Computed values

r²SCAN+rVV10 predicts that MgCp2 adsorbed on Ru(0001), with a full layer of H in fcc hollows (0.99 intact molecules per nm²) has a net atoms-in-molecules (Bader) charge on the adsorbate of 0.06 e and an adsorbate-induced work function change of -0.42 eV.